Calculated properties

## hexagonal BaAl2O4 (P6_3, No. 173)
r2SCAN results
shear modulus: 42 GPa
modulus of elasticity in tension: 109 GPa